Calculated properties

| compound | case | functional | remark | gas-phase electronic term ΔE‡_gas of the Gibbs energy of activation at 25 °C [kJ mol⁻¹] | implicit solvation contribution to the free energy barrier at 25 °C [kJ mol⁻¹] | ΔZPVE term in ΔG‡ (25 °C) [kJ mol⁻¹] | ΔH_therm contribution to ΔG‡(25 °C) [kJ mol⁻¹] | -TΔS term in the Gibbs free energy barrier at 25 °C [kJ mol⁻¹] |
|---|---|---|---|---|---|---|---|---|
| Ge-H bond cleavage of cluster Ge(GeH3)3-H (Ge model) by HF2⁻(aq) with NH4⁺(aq) | 1 M pre-complexed etchant, +3 explicit H2O, direct reaction, no adduct formed | ωB97M-V/SMD//B3LYP-D4 | this method missed its lab check; ωB97M-V's barriers for Ge and SiGe are far above those from measured etch rates | 114.5 | -31.5 | -1.9 | 3.9 | 47.7 |